Calculated properties

MgCd2ZnTe4 (Pmm2) / B1WC / calculated E_gap 1.95 eV
PdGe₂TeS₄Se (P1), on the lattice of PdPt2TeS4Se / r2SCAN+D3(BJ) / mean distance to the closest neighbouring atom 2.448 Å / average nearest-neighbor distance at the 6-coordinate Ge site 2.525 Å